Simulation summary

With PBE, we obtain for Pb$_{4}$Nb$_{2}$O$_{9}$ (P$\bar{3}$m1, No. 164) (at 4 GPa) a conduction-band effective mass of 0.51 m_0.
Calculations on LiBGeO$_{4}$ (I$\bar{4}$, No. 82) (-2.4% biaxial strain in the (001) plane) with r2SCAN+D3(BJ) yield a conduction-band effective mass of 0.58 m_0.
With PBE, we obtain for K₂NaAsCl₆ (No. 225) a conduction-band effective mass of 0.55 m_0.
Calculations on ordered Mg$_{0.5}$Zn$_{0.5}$O (R3m, No. 160) (+1.2% biaxial strain in the (0001) plane) with PBEsol yield a conduction-band effective mass of 0.23 m_0.
Calculations on TiSiC$_{2}$ (P3m1, No. 156) with PBEsol yield a conduction-band effective mass of 0.89 m_0.
Calculations on Y$_{2}$GeSnO$_{7}$ (Cm, No. 8) with PBE yield a conduction-band effective mass of 0.46 m_0.
With PBEsol, we obtain for AlGa$_{5}$P$_{6}$ (Cm, No. 8) (remark: doubtful) a conduction-band effective mass of 0.35 m_0.
Calculations on KF (Fm-3m) with optB88-vdW yield a conduction-band effective mass of 0.54 m_0.
With PBEsol, we obtain for ordered Sc$_{0.5}$Al$_{0.5}$N (P4/mmm, No. 123) (+3% shear strain between [100] and [001]) a conduction-band effective mass of 0.20 m_0.
Calculations on HfGeO$_{4}$ (Cmmm, No. 65) (on the lattice of HfSiO4) with PW91 yield a conduction-band effective mass of 0.39 m_0.
Calculations on ordered WSe$_{1.5}$S$_{0.5}$ (Cm, No. 8) (-1.5% biaxial strain in the (100) plane) with GFN1-xTB (tight binding) (remark: doubtful) yield a conduction-band effective mass of 0.59 m_0.
With LAK, we obtain for MgHfSi$_{2}$O$_{7}$ (C2, No. 5) a conduction-band effective mass of 0.64 m_0.
Calculations on AlB5N6 (R32) (-1% biaxial strain in the (0001) plane) with PBE+D3(BJ) (remark: doubtful) yield a conduction-band effective mass of 1.03 m_0.
With GLLB-SC, we obtain for K$_{3}$NbO$_{8}$ (I$\bar{4}$2m, No. 121) a conduction-band effective mass of 4.28 m_0.
Calculations on K$_{2}$AuCuO$_{4}$ (Amm2, No. 38) with mBJ (remark: doubtful) yield a conduction-band effective mass of 2.71 m_0.
With PBEsol, we obtain for ordered Hf$_{0.75}$Zr$_{0.25}$O$_{2}$ (P$\bar{4}$m2, No. 115) a conduction-band effective mass of 0.90 m_0.
Calculations on BaCaTi2O6 (Fm-3m) with PBEsol yield a conduction-band effective mass of 0.55 m_0.
With LDA, we obtain for Al4P3As (I-42m) a conduction-band effective mass of 0.30 m_0.
With LDA, we obtain for Re$_{3}$S$_{4}$Cl (P$\bar{1}$, No. 2) (remark: doubtful) a conduction-band effective mass of 1.16 m_0.
With LAK, we obtain for α-NaOH (-1.5% uniaxial strain along [100], other dimensions held) (remark: doubtful: the cells may differ in a second way, such as a distortion that only some of them made, so their differences needn't come from the stated change) a conduction-band effective mass of 0.50 m_0.
With LDA, we obtain for ordered Ga$_{0.5}$Al$_{1.5}$BN$_{3}$ (P3m1, No. 156) a conduction-band effective mass of 0.55 m_0.
Calculations on Ca$_{4}$SbBiO (I4mm, No. 107) with PBE yield a conduction-band effective mass of 0.23 m_0.
Calculations on ScGa$_{2}$AlO$_{6}$ (R3, No. 146) (+2.4% shear strain between [11-20] and [1-100]) with revPBE yield a conduction-band effective mass of 0.37 m_0.
With LDA, we obtain for InGe$_{2}$SbSe$_{5}$ (P3m1, No. 156) (remark: doubtful) a conduction-band effective mass of 0.32 m_0.
Calculations on Mg$_{2}$GeO$_{4}$ (P$\bar{3}$m1, No. 164) (+0.8% uniaxial strain along [11-20]) with PBE yield a conduction-band effective mass of 0.37 m_0.
With BLYP, we obtain for ordered Ba$_{0.5}$Sr$_{0.5}$TiO$_{3}$ (Pm, No. 6) (at 6 GPa) a conduction-band effective mass of 0.73 m_0.
Calculations on Ga$_{6}$AlSb$_{7}$ (Imm2, No. 44) with r2SCAN yield a conduction-band effective mass of 0.03 m_0.
Calculations on MgHgSeTe (Pmm2) with MS2 yield a conduction-band effective mass of 0.10 m_0.
With PBEsol, we obtain for SrCaZr2O6 (P4/mmm) a conduction-band effective mass of 0.49 m_0.
With PBE, we obtain for MgCd3Zn2S6 (P3m1) (-2% biaxial strain in the (0001) plane) a conduction-band effective mass of 0.16 m_0.
With PBE+D3(BJ), we obtain for AlB4P5 (Cm) (remark: doubtful) a conduction-band effective mass of 0.31 m_0.
Calculations on LiAg$_{3}$Cl$_{4}$ (C2/m, No. 12) (+3% biaxial strain in the (001) plane) with PBE+D3(BJ) (remark: doubtful: the differences between the cells may be largely numerical noise or rounding) yield a conduction-band effective mass of 0.31 m_0.